First-principles data

Formula  Space group  Functional  K_0 [GPa]
Fe2 O6 Pb1 Sn1  P4/mmm  MACE-MPA-0 (machine-learned potential)  164